| Crystal | System | Functional | Remark | Result |
|---|---|---|---|---|
| low-density a-InGaZnO₄ (ρ = 4.75 g/cm³) | Zn atom (neighbours O at 1.92, 1.97, 2.00 and 2.00 Å; nearest metal Zn at 3.17 Å; 3.14 Å from the defect) at an O vacancy holding one H (charge 0; as H on metal; the missing O was bonded to 2 In and 1 Ga; nearest metals Ga at 1.8 Å, In at 2.0 Å, In at 3.0 Å, Zn at 3.1 Å and In at 3.8 Å) | r2SCAN | a learned potential made the glass; this form is never the stable one in HSE06 | integrated s spin density within the atom's PAW sphere 0.002 electrons; atomic p spin population (PAW sphere) 0.002 electrons; on-site d spin population (PAW sphere) 0.004 electrons |
| amorphous Ga2O3 | Ga atom (neighbours O at 1.82, 1.85, 1.86 and 1.91 Å; nearest metal Ga at 3.01 Å; 4.0 Å from the defect) at an O vacancy holding one H (charge 0; as H on metal; the missing O was bonded to 3 Ga; nearest metals Ga at 1.8 Å, Ga at 2.0 Å, Ga at 2.6 Å, Ga at 2.7 Å and Ga at 3.0 Å) | r2SCAN | a learned potential made the glass; it may ionize in a larger cell; this form is never the stable one in HSE06 | integrated s spin density within the atom's PAW sphere 0.006 electrons; atomic p spin population (PAW sphere) 0.000 electrons; on-site d spin population (PAW sphere) 0.000 electrons |
| amorphous mixed oxide of indium, gallium and zinc in the atomic proportions 1:3:2 | O atom (neighbours Ga at 1.79 Å (which has 4 O), Ga at 1.83 Å (3 O), Zn at 2.46 Å (5 O); 3.4 Å from the defect) at an O vacancy (charge +1; the missing O was bonded to 2 Ga and 1 Zn; nearest metals Ga at 1.8 Å, Ga at 1.9 Å, Zn at 2.7 Å, Ga at 3.5 Å and Zn at 3.6 Å) | HSE06 on r2SCAN geometries | a learned potential made the glass; this form is never the stable one in HSE06 | integrated s spin density within the atom's PAW sphere 0.003 electrons; atomic p spin population (PAW sphere) 0.059 electrons |
| amorphous mixed oxide of indium, gallium and zinc in the atomic proportions 2:3:1 | In atom (neighbours O at 2.02, 2.05, 2.06 and 2.13 Å; nearest metal Ga at 3.24 Å; 2.78 Å from the defect) at an O vacancy (charge +1; the missing O was bonded to 2 In and 2 Ga; nearest metals Ga at 1.9 Å, In at 2.3 Å, Ga at 2.5 Å, In at 2.8 Å and In at 3.6 Å) | r2SCAN | a learned potential made the glass; it may ionize in a larger cell; this form is never the stable one in HSE06 | integrated s spin density within the atom's PAW sphere 0.003 electrons; atomic p spin population (PAW sphere) 0.001 electrons; on-site d spin population (PAW sphere) 0.001 electrons |
| amorphous mixed oxide of indium, gallium and zinc in the atomic proportions 1:1:2 | Zn atom (neighbours O at 1.90 and 1.95 Å; nearest metal Ga at 2.82 Å; 1.78 Å from the defect) at an O vacancy holding one H (charge 0; as H on metal; the missing O was bonded to 1 Ga and 3 Zn; nearest metals Zn at 1.8 Å, Ga at 1.8 Å, Zn at 2.9 Å, Zn at 3.4 Å and Zn at 3.4 Å) | r2SCAN | a learned potential made the glass; this form is never the stable one in HSE06 | integrated s spin density within the atom's PAW sphere 0.058 electrons; atomic p spin population (PAW sphere) 0.056 electrons; on-site d spin population (PAW sphere) 0.015 electrons |
| amorphous mixed oxide of indium, gallium and zinc in the atomic proportions 1:3:6 | Ga atom (neighbours O at 1.78, 1.85, 1.89 and 1.89 Å; nearest metal Zn at 3.06 Å; 3.43 Å from the defect) at an O vacancy holding one H (charge 0; as H on metal; the missing O was bonded to 2 Ga and 2 Zn; nearest metals Zn at 1.8 Å, Zn at 2.2 Å, Ga at 2.7 Å, Ga at 3.1 Å and Ga at 3.4 Å) | LAK on r2SCAN geometries | a learned potential made the glass; this form is never the stable one in HSE06 | integrated s spin density within the atom's PAW sphere 0.002 electrons; atomic p spin population (PAW sphere) 0.002 electrons; on-site d spin population (PAW sphere) 0.001 electrons |
| amorphous Ga-Zn-O with Ga:Zn = 1:1 | Zn atom (neighbours O at 1.94, 1.95 and 1.96 Å; nearest metal Ga at 2.71 Å; 2.39 Å from the defect) at an O vacancy holding two H (charge +1; as H2; the missing O was bonded to 2 Ga and 2 Zn; nearest metals Ga at 1.9 Å, Zn at 2.4 Å, Zn at 3.0 Å, Zn at 3.0 Å and Ga at 3.1 Å) | LAK on r2SCAN geometries | a learned potential made the glass; this form is never the stable one in HSE06 | integrated s spin density within the atom's PAW sphere 0.025 electrons; atomic p spin population (PAW sphere) 0.024 electrons; on-site d spin population (PAW sphere) 0.014 electrons |